r2SCAN meta-GGA gives TiNbGe2Si2 (F222) a density of states within about 0.2 eV of the Fermi level of 0.270 states/eV per atom.
TPSS predicts that SnSeTe (P6_3mc) has a computed band gap of 0.00 eV.
In the lab, unstrained Fe0.5Ni0.5 (alloy, Fm-3m) shows a saturation moment per atom of 1.56 μB (single crystal, 300 K, disordered, volume magnetization). r2SCAN meta-GGA predicts that L10 NiFe (P4/mmm) ((001) biaxial strain, ε = +0.5%) has a net moment of 1.76 μB/atom.
DFT (PBE) gives Tb2FeC4 (Ibam) a volume of 13.1 Å³/atom.
GFN1-xTB (tight binding) predicts that ordered InP0.8As0.2 (R3m) (+6.75% [0001]/[1-100] shear strain) has an energy relative to the unstrained cell of 7.256 meV/atom and a shear stress of 1.278 GPa.
DFT (PBEsol) gives RuAl2 (I4/mmm) (at 15 GPa) a change in volume of -6.905 %.
DFT-LDA predicts that lanthanum tantalate (Pmn2_1) (remark: doubtful) has a hole mass (harmonic mean over directions) of 1.387 m_e.
DFT (PBE) predicts that Co3NiSi4 (R3) ((0001) biaxial strain, ε = -3%) has a strain normal to the (0001) plane of 2.572 %.
PET-OMat-S (machine-learned potential) predicts that Fe6Co6PtNi (P4mm) has a lowest optical phonon at the zone centre (negative if imaginary) of 53.80 cm⁻¹.
DFT (PBE) predicts that MgLaYO4 (I4mm) (remark: doubtful: it includes the strain energy of another functional's geometry) has an energy of formation of -3.01 eV/atom.
DFT (PBE) gives Rb2Mg2SbBi (P4mm) (on the lattice of K2Mg2SbBi) (remark: without LO-TO splitting) a top optical phonon of 254 cm-1.
EAM (force field) gives CuAl3 (Pm-3m) an elastic Debye temperature of 430.4 K.
DFT (PBEsol) gives PtNi3SiGe3 (Pm) ((001) biaxial strain, ε = -1.6%) a longest distance from Ni to its first shell of neighbours of 2.912 Å and a strain normal to the (001) plane of 1.805 %.
DFT (PBE) gives Ca2TiVO6 (P4/mmm) (remark: doubtful) a density of states at the Fermi level of 0.273 states/eV per atom and a largest spin moment on one atom of 0.484 μB.
DFT (PBEsol) gives ordered In0.2Al0.8N (R-3m) ((0001) biaxial strain, ε = -2.25%) a lattice constant a of 2.880 Å, a lattice constant c of 36.67 Å, a density of 5.540 g/cm³, a mean distance to the nearest neighbour of 2.039 Å, a shortest distance from In to its first shell of neighbours of 2.236 Å and a longest distance from In to its first shell of neighbours of 2.236 Å.
r2SCAN meta-GGA gives TiNbWN3 (Pm) an energy of formation of -1.25 eV/atom.